Calculated properties

single Ag adatom on the Rh(110) surface by GGA-PBEsol => nearest Rh neighbor distance in the transition-state geometry of the most favorable hop 2.59 Å, adatom z coordinate at the saddle point of the easiest hop, with the clean surface's topmost atom at z = 0 1.64 Å, net Bader charge at the saddle point of the lowest-energy hopping path 0.07 e, adatom spin moment magnitude (Hirshfeld) at the lowest-barrier hopping saddle point 0.00 μ_B